1. Mn₂GeI₆ (C2/m): rVV10 bulk modulus K 21 GPa
2. L12 PuPd3 (Pm-3m): DFT-r2SCAN (remark: not the ground state) ΔH_f -0.7 eV per atom
3. Ta₄V₆GaSi (P-3m1): PET-OMat-S (machine-learned potential) (remark: without LO-TO splitting) highest Γ-point phonon frequency 404 cm⁻¹
4. CoRhNi4Al8 (P2/m): DFT (LDA) calculated E_gap 0.0 eV
5. Au6Sn5 (C2/c): DFT-PBEsol average first-shell bond length around the Au site 2.910 Å
6. Au₂PbGa₂ (P6₃/mmc): DFT-HSE06 (remark: doubtful) near-Fermi-level density of states (DOS, window half-width ≈ 0.2 eV) 0.299 states/eV per atom, Voigt–Reuss–Hill shear modulus 19.17 GPa, Hill-averaged Young's modulus 52.79 GPa, Poisson's ratio from the Hill-averaged bulk and shear moduli 0.377, polycrystalline P-wave velocity 2.928 km/s, S-wave velocity of the polycrystalline material 1.302 km/s
7. ScTiPt (P-62m): DFT-PBEsol volume per atom 18 Å³ per atom
8. ScVO3 (Pnma): DFT-r2SCAN total magnetic moment per atom 0.4 μB per atom